Calculated properties

According to r2SCAN + SOC, hexagonal Ni3Sn (r2SCAN structure) has a G/A (ballistic) across (0001) of 0.805 ×10¹⁵ S/m², a G/A (ballistic) across (10-10) of 0.432 ×10¹⁵ S/m², a G/A (ballistic) across (11-20) of 0.451 ×10¹⁵ S/m² and a G/A (ballistic) across (10-11) of 0.660 ×10¹⁵ S/m².

At the GGA-PBEsol level, TlMo6S8 [R-3, rhombohedral] (r2SCAN structure) shows a G/A (ballistic) across (0001) of 0.181 ×10¹⁵ S/m², a G/A (ballistic) across (10-10) of 0.198 ×10¹⁵ S/m², a G/A (ballistic) across (11-20) of 0.195 ×10¹⁵ S/m² and a G/A (ballistic) across (10-11) of 0.195 ×10¹⁵ S/m².

According to r²SCAN, CaPtP [Pmc21, orthorhombic] (r2SCAN structure, axes a < c < b) (remark: its Fermi surface is small, so slight doping could change this greatly; it has a gap, or nearly one, in some functional, so may be no metal) has a G/A (ballistic) across (001) of 0.0134 ×10¹⁵ S/m², a G/A (ballistic) across (100) of 0.0214 ×10¹⁵ S/m², a G/A (ballistic) across (010) of 0.0207 ×10¹⁵ S/m², a G/A (ballistic) across (110) of 0.0212 ×10¹⁵ S/m², a G/A (ballistic) across (101) of 0.0195 ×10¹⁵ S/m² and a G/A (ballistic) across (011) of 0.0170 ×10¹⁵ S/m².

According to r2SCAN + SOC, filled skutterudite LaFe4P12 (r2SCAN structure) has a G/A (ballistic) across (001) of 0.197 ×10¹⁵ S/m², a G/A (ballistic) across (110) of 0.207 ×10¹⁵ S/m² and a G/A (ballistic) across (111) of 0.215 ×10¹⁵ S/m².

According to GGA-PBEsol, Rh2Si [Pnma, orthorhombic] (r2SCAN structure, axes b < a < c) has a G/A (ballistic) across (111) of 0.526 ×10¹⁵ S/m².

At the r2SCAN + SOC level, CaAgBi [P63/mmc, hexagonal] (r2SCAN structure) (remark: without dispersion, so weakly bound layers or chains may lie too far apart; its Fermi surface is small, so slight doping could change this greatly) shows a G/A (ballistic) across (0001) of 0.0259 ×10¹⁵ S/m², a G/A (ballistic) across (10-10) of 0.0528 ×10¹⁵ S/m², a G/A (ballistic) across (11-20) of 0.0539 ×10¹⁵ S/m² and a G/A (ballistic) across (10-11) of 0.0484 ×10¹⁵ S/m².

At the r²SCAN level, Pt3Si [Pnma] (r2SCAN structure, axes c < a < b) shows a G/A (ballistic) across (001) of 0.256 ×10¹⁵ S/m², a G/A (ballistic) across (100) of 0.232 ×10¹⁵ S/m², a G/A (ballistic) across (010) of 0.295 ×10¹⁵ S/m², a G/A (ballistic) across (110) of 0.258 ×10¹⁵ S/m², a G/A (ballistic) across (101) of 0.246 ×10¹⁵ S/m² and a G/A (ballistic) across (011) of 0.270 ×10¹⁵ S/m².

According to LAK, MgAg2Cd [Fm-3m, cubic] (r2SCAN structure) has a G/A (ballistic) across (001) of 0.800 ×10¹⁵ S/m², a G/A (ballistic) across (110) of 0.786 ×10¹⁵ S/m² and a G/A (ballistic) across (111) of 0.829 ×10¹⁵ S/m².

At the r2SCAN + SOC level, LaPd2Si2 [I4/mmm, tetragonal] (remark: not checked against measurements) shows a G/A (ballistic) across (001) of 0.726 ×10¹⁵ S/m², a G/A (ballistic) across (100) of 0.519 ×10¹⁵ S/m², a G/A (ballistic) across (110) of 0.511 ×10¹⁵ S/m², a G/A (ballistic) across (101) of 0.579 ×10¹⁵ S/m², a G/A (ballistic) across (111) of 0.542 ×10¹⁵ S/m² and an orientation-averaged ballistic conductance per unit area of 0.609 ×10¹⁵ S/m².

According to RPBE, ScGe [Cmcm, orthorhombic] (remark: not checked against measurements) has a G/A (ballistic) across (111) of 0.550 ×10¹⁵ S/m² and an orientation-averaged ballistic conductance per unit area of 0.463 ×10¹⁵ S/m².

At the r2SCAN + SOC level, BaCd [Pm-3m] (r2SCAN structure) shows a G/A (ballistic) across (001) of 0.436 ×10¹⁵ S/m², a G/A (ballistic) across (110) of 0.470 ×10¹⁵ S/m² and a G/A (ballistic) across (111) of 0.497 ×10¹⁵ S/m².

At the LAK level, CaCu4In [F-43m, cubic] (r2SCAN structure) shows a G/A (ballistic) across (001) of 0.591 ×10¹⁵ S/m², a G/A (ballistic) across (110) of 0.645 ×10¹⁵ S/m² and a G/A (ballistic) across (111) of 0.638 ×10¹⁵ S/m².

According to HSE, Zr3Au2Al [Fd-3m] (r2SCAN structure) has a G/A (ballistic) across (001) of 0.232 ×10¹⁵ S/m², a G/A (ballistic) across (110) of 0.228 ×10¹⁵ S/m² and a G/A (ballistic) across (111) of 0.228 ×10¹⁵ S/m².

According to HSE, LaB2C2 [P4/mbm] (r2SCAN structure) has a G/A (ballistic) across (001) of 0.360 ×10¹⁵ S/m², a G/A (ballistic) across (100) of 0.483 ×10¹⁵ S/m², a G/A (ballistic) across (110) of 0.488 ×10¹⁵ S/m², a G/A (ballistic) across (101) of 0.404 ×10¹⁵ S/m² and a G/A (ballistic) across (111) of 0.422 ×10¹⁵ S/m².

At the GGA-PBEsol level, MnP-type PdSi (r2SCAN structure, axes b < a < c) shows a G/A (ballistic) across (001) of 0.460 ×10¹⁵ S/m², a G/A (ballistic) across (100) of 0.601 ×10¹⁵ S/m², a G/A (ballistic) across (010) of 0.497 ×10¹⁵ S/m², a G/A (ballistic) across (110) of 0.544 ×10¹⁵ S/m², a G/A (ballistic) across (101) of 0.574 ×10¹⁵ S/m² and a G/A (ballistic) across (011) of 0.501 ×10¹⁵ S/m².

According to r²SCAN, Na2CdPb [F-43m] (r2SCAN structure) has a G/A (ballistic) across (001) of 0.121 ×10¹⁵ S/m², a G/A (ballistic) across (110) of 0.114 ×10¹⁵ S/m² and a G/A (ballistic) across (111) of 0.112 ×10¹⁵ S/m².

At the HSE level, β-TiCu4 (r2SCAN structure, axes b < a < c) shows a G/A (ballistic) across (111) of 0.461 ×10¹⁵ S/m².

At the r2SCAN + SOC level, LaTe3 [Cmcm, orthorhombic] (r2SCAN structure, axes a < c < b) (remark: without dispersion, so weakly bound layers or chains may lie too far apart) shows a G/A (ballistic) across (001) of 0.456 ×10¹⁵ S/m², a G/A (ballistic) across (100) of 0.456 ×10¹⁵ S/m², a G/A (ballistic) across (010) of 0.0134 ×10¹⁵ S/m², a G/A (ballistic) across (110) of 0.450 ×10¹⁵ S/m², a G/A (ballistic) across (101) of 0.379 ×10¹⁵ S/m² and a G/A (ballistic) across (011) of 0.450 ×10¹⁵ S/m².

According to GGA-PBEsol, α-ThSi2-type LaGe2 (r2SCAN structure) has a G/A (ballistic) across (001) of 0.413 ×10¹⁵ S/m², a G/A (ballistic) across (100) of 0.353 ×10¹⁵ S/m², a G/A (ballistic) across (110) of 0.377 ×10¹⁵ S/m², a G/A (ballistic) across (101) of 0.365 ×10¹⁵ S/m² and a G/A (ballistic) across (111) of 0.382 ×10¹⁵ S/m².

At the LAK level, Sr4In2N [I41/amd, tetragonal] (r2SCAN structure) shows a G/A (ballistic) across (001) of 0.0496 ×10¹⁵ S/m², a G/A (ballistic) across (100) of 0.219 ×10¹⁵ S/m², a G/A (ballistic) across (110) of 0.231 ×10¹⁵ S/m², a G/A (ballistic) across (101) of 0.217 ×10¹⁵ S/m² and a G/A (ballistic) across (111) of 0.230 ×10¹⁵ S/m².

At the HSE level, KAu4Sn2 [I-4c2, tetragonal] (r2SCAN structure) shows a G/A (ballistic) across (001) of 0.479 ×10¹⁵ S/m², a G/A (ballistic) across (100) of 0.350 ×10¹⁵ S/m², a G/A (ballistic) across (110) of 0.352 ×10¹⁵ S/m², a G/A (ballistic) across (101) of 0.445 ×10¹⁵ S/m² and a G/A (ballistic) across (111) of 0.424 ×10¹⁵ S/m².

According to GGA-PBEsol, CaCu5-type LaCu5 (r2SCAN structure) has a G/A (ballistic) across (0001) of 0.904 ×10¹⁵ S/m², a G/A (ballistic) across (10-10) of 0.591 ×10¹⁵ S/m², a G/A (ballistic) across (11-20) of 0.601 ×10¹⁵ S/m² and a G/A (ballistic) across (10-11) of 0.836 ×10¹⁵ S/m².

According to HSE, NbReSi [Ima2] (r2SCAN structure, axes c < a < b) has a G/A (ballistic) across (001) of 0.107 ×10¹⁵ S/m², a G/A (ballistic) across (100) of 0.132 ×10¹⁵ S/m², a G/A (ballistic) across (010) of 0.149 ×10¹⁵ S/m², a G/A (ballistic) across (110) of 0.138 ×10¹⁵ S/m², a G/A (ballistic) across (101) of 0.137 ×10¹⁵ S/m² and a G/A (ballistic) across (011) of 0.128 ×10¹⁵ S/m².

At the HSE level, YMgPd [P-62m, hexagonal] (r2SCAN structure) shows a G/A (ballistic) across (0001) of 0.587 ×10¹⁵ S/m², a G/A (ballistic) across (10-10) of 0.330 ×10¹⁵ S/m², a G/A (ballistic) across (11-20) of 0.330 ×10¹⁵ S/m² and a G/A (ballistic) across (10-11) of 0.552 ×10¹⁵ S/m².